First-principles data

mBEEF predicts that Mn$_{5}$PtCo$_{6}$ (Cmmm, no. 65) (remark: doubtful: the average over energy may be far from the value at the Fermi level itself, and can even change the other way) has an electronic DOS in a window of about ±0.4 eV centered on the Fermi energy of 0.743 states/eV per atom.
optB88-vdW predicts that K2CoTe2 (Ibam) (no spin) (remark: doubtful: the average over energy may be far from the value at the Fermi level itself, and can even change the other way) has an electronic DOS in a window of about ±0.4 eV centered on the Fermi energy of 0.984 states/eV per atom.
HSE06 predicts that MnAu8Cu2 (C2/m) (+0.75% biaxial strain in the (100) plane) has an electronic DOS in a window of about ±0.4 eV centered on the Fermi energy of 0.242 states/eV per atom, a spin polarisation of the electronic states near the Fermi level of -1.78 % and a largest local magnetic moment (spin contribution) of 4.490 Bohr magnetons.
r²SCAN+rVV10 gives Mo$_{4}$Ru$_{6}$CoNi (Cm, no. 8) (under uniaxial strain of -0.75% in the [001] direction) an electronic DOS in a window of about ±0.4 eV centered on the Fermi energy of 0.985 states/eV per atom.
PBEsol predicts that TaMn$_{2}$In (P4/mmm, no. 123) (magnetic moments reversed on every other (100) plane) has an electronic DOS in a window of about ±0.4 eV centered on the Fermi energy of 0.999 states/eV per atom, a largest local magnetic moment (spin contribution) of 1.225 Bohr magnetons and an energy relative to the FM-initialized state of 58.05 meV per Mn atom.
PBEsol predicts that ordered CaNiSi$_{0.75}$Ge$_{0.25}$ (R3, no. 146) (+1.5% (0001) biaxial strain) has an electronic DOS in a window of about ±0.4 eV centered on the Fermi energy of 0.395 states/eV per atom, a strain energy of 3.526 meV atom⁻¹ and an average of the two in-plane principal stresses (tension taken as positive) of 1.913 GPa.
MS-B86bl gives RuO$_{3}$ (R-3c, no. 167) an electronic DOS in a window of about ±0.4 eV centered on the Fermi energy of 0.708 states/eV per atom.
PBEsol gives BaNb$_{5}$O$_{8}$ (P4/m, no. 83) (+0.75% (001) biaxial strain) an electronic DOS in a window of about ±0.4 eV centered on the Fermi energy of 0.201 states/eV per atom, a strain energy of 1.830 meV atom⁻¹ and an average of the two in-plane principal stresses (tension taken as positive) of 2.989 GPa.
r2SCAN gives La$_{4}$IrO$_{7}$ (C2/m, no. 12) (under uniaxial strain of -1.5% in the [010] direction) an electronic DOS in a window of about ±0.4 eV centered on the Fermi energy of 0.158 states/eV per atom, a strain energy of 2.805 meV atom⁻¹ and a tension-positive uniaxial stress of -3.723 GPa.
rev-vdW-DF2 predicts that NbPt$_{3}$S$_{8}$ (P-3m1, no. 164) has an electronic DOS in a window of about ±0.4 eV centered on the Fermi energy of 0.223 states/eV per atom.
MS2 predicts that ordered IrAl$_{0.5}$In$_{0.5}$ (P-3m1, no. 164) has an electronic DOS in a window of about ±0.4 eV centered on the Fermi energy of 0.400 states/eV per atom.
PBEsol predicts that IrNi3Ru6Al2 (P3m1) has an electronic DOS in a window of about ±0.4 eV centered on the Fermi energy of 1.250 states/eV per atom.